Computed values

We ran rMS-RPBEl on Ag on the Rh site in tetragonal Ru-Rh-Al compound Ru2RhAl3 [P4/mmm, no. 123] (1 in 4) and found that its density of states within about 0.4 eV of the Fermi level is 0.499 states/eV per atom.

When monoclinic ordered Ba0.75Sr0.25Ir [Pm, no. 6] is calculated with PBEsol, the density of states within about 0.4 eV of the Fermi level is 0.574 states/eV per atom and the energy of mixing from BaIr and SrIr in the Pnma structure is 3.026 meV/atom.